Computed values

Compound; Symmetry; System; Theory; Distance from the Mn atom to its nearest neighbour, O (charge +1) [Å]; Displacement of the Mn atom from the lattice site (charge +1) [Å]; Distance from the Mn atom to its nearest neighbour, O (charge -1) [Å]; Displacement of the Mn atom from the lattice site (charge -1) [Å]
MgAl2O4 spinel; Fd-3m; Mn on Al's site; HSE06; 1.89; 0.00; 2.12; 0.00